Computed values

formula; symmetry; functional; remark; result
ScGaLi2O4; P2/m, monoclinic; r2SCAN; doubtful; hole effective mass (harmonic mean over directions) 1.521 m_e
AuSr2LiO4; P4/mmm, tetragonal; r2SCAN; -; "lowest optical phonon frequency at Γ (imaginary shown as negative) 102.6 cm⁻¹; one-third of the trace of the high-frequency dielectric tensor 4.054; zero-frequency electronic refractive index (directional average) 2.014"